Crystal  Symmetry  System  Functional  Cell volume per atom [Å³ per atom]
CdFeC2O6  No. 148  NSP calculation  DFT (r2SCAN)  9.8